With r2SCAN, we obtain for cubic cesium hexachlororuthenate (Fm-3m, #225) a cell length a of 10.28 Å, a calculated density of 3.542 g/cm³, a mean nearest-neighbour distance of 2.631 Å and a separation of the closest pair of atoms of 2.342 Å.
Calculations on a neutral missing C atom (site 1 of 4) in rhombohedral hafnium titanium carbide (Hf6TiC7) (R-3m, #166) (42-atom cell, from the pure elements) with r²SCAN+SOC (remark: doubtful: it includes the strain energy of another functional's geometry) yield an E_f of 0.95 eV.
With LDA, we obtain for monoclinic Ca-Pd-Ga compound Ca2Pd6Ga (C2/m, #12) an electronic DOS in a window of about ±0.4 eV centered on the Fermi energy of 0.412 states/eV per atom.
With HSE06, we obtain for orthorhombic francium zirconium telluride (Fr4ZrTe4) (Fmm2, #42) a cell length a of 11.21 Å, a cell parameter along the b axis of 11.21 Å, a unit cell dimension c of 15.62 Å, a calculated density of 5.058 g/cm³, a mean nearest-neighbour distance of 3.292 Å and an average distance from Zr to its 4 nearest neighbors of 2.744 Å.
With MGGAC, we obtain for a neutral missing Cd atom (site 7 of 7) in rhombohedral Cd7Se6Te (R3m, #160) (42-atom cell) (remark: doubtful) a theoretical widest DOS gap near the Fermi level E_F of 1.461 eV.
With r2SCAN, we obtain for neutral interstitial O in tetragonal SrCu2B2O6 (I4/mcm, #140) (44-atom cell, from the pure elements) (remark: not the ground state) an E_f of 0.91 eV.
With PBEsol+DMFT, we obtain for Cu at the Si position in monoclinic lutetium oxyorthosilicate (P21/c, #14) (1 in 4) a maximum long-time d-shell magnetic moment in the paramagnetic phase of 0.413 Bohr magnetons and a maximum equal-time d-shell moment of 0.961 Bohr magnetons.
With PBEsol, we obtain for orthorhombic palladium monosilicide an electronic DOS in a window of about ±0.4 eV centered on the Fermi energy of 0.275 states/eV per atom.
Calculations on Mo at the Zr position (next to 2 In and 10 Zr) in hexagonal Zr-In compound Zr5In (P-62m, #189) (1 in 30) with PBEsol yield an electronic DOS in a window of about ±0.4 eV centered on the Fermi energy of 1.048 states/eV per atom.
With PET-MAD-S 1.6 (machine-learned potential), we obtain for a neutral Sc-on-Y antisite defect (site 2 of 3) in rhombohedral yttrium scandium arsenide (Y5Sc3As8) (R-3m, #166) (32-atom cell, from the pure elements) an E_f of 0.41 eV.
With r2SCAN, we obtain for La6Sn3O2 (I4/mmm) a ΔH_f of -1.71 eV/atom.
With WC, we obtain for a neutral Hf-on-Mn antisite defect in tetragonal Hf-Mn compound Hf4Mn (I4/m, #87) (25-atom cell, Hf-rich) (remark: doubtful: it includes the strain energy of another functional's geometry) an E_f of 1.11 eV.